Calculated properties

## H4MnO2BrCl (space group #8), uniaxial strain ε = +0.5% along [010]
PBE results
largest single-site spin moment (m_max): 4.117 μ_B

## InScY2N4 (space group #12), uniaxial strain ε = -1.2% along [001]
LDA results
E_strain: 1.639 meV/atom
uniaxial stress (+ tensile, − compressive): -3.447 GPa